First-principles data

* Ca2TiSnO6 (space group Pmm2): PBE (remark: doubtful) electron effective mass 0.71 m_0
* Ge3Si3N8 (space group P-6): PBEsol average volume per atom 11.4 Å3/atom